| Crystal | System | Theory | Remark | C_Q(⁶⁷Zn) [MHz] |
|---|---|---|---|---|
| amorphous InGaZnO4 of low density (4.75 g/cm³) | Zn atom (bonded to 4 O; 2.87 Å from the defect) at an O vacancy holding one H (charge +1; as H on metal; the missing O was bonded to 2 In and 1 Zn; nearest metals In at 2.1 Å, Zn at 2.5 Å, In at 2.6 Å, Zn at 2.9 Å and Zn at 3.7 Å) | HSE06 on r²SCAN geometries | such values missed their lab check; a learned potential made the glass | 38.4 |